* LaMg in Pm-3m, #221, in the LaZn lattice: DFT (r2SCAN) average nearest-neighbour interatomic distance 3.251 Å, average distance from the Mg site to its 8 nearest neighbors 3.251 Å
* Zr4Si3Ge in P2/m, on the lattice of Ti4Si3Ge: DFT (PBEsol) average nearest-neighbour interatomic distance 2.603 Å, average distance from the Zr site to its 12 nearest neighbors 2.755 Å